First-principles data

When the Σ5 (310)[001] symmetric tilt coincidence-site-lattice boundary in CsCl-type RhAl with W occupying the Al site (area per solute atom of 0.84 nm²) is calculated with r2SCAN (remark: not checked against measurements), the ΔE_seg for the lowest-energy segregation site, bulk RhAl substitutional reference (negative = attractive) is -1.47 eV.

We ran r2SCAN on rhodium substituted for aluminum at the coincidence interface of RhAl(110) and oxygen-terminated alpha-quartz SiO2(0001) (antisite defect on an Al site 1.0 Å off the interface plane, 1 antisite per 1.25 nm², 10:6 surface-cell ratio, 0° in-plane rotation, SiO2 under 0.9% and -1.1% strain) (remark: not checked against measurements; an idealized interface, with no sites tried inside the SiO2; the partner has distorted) and found that its impurity segregation energy with respect to a substitutional lattice site in bulk RhAl (negative if bound) is 0.33 eV.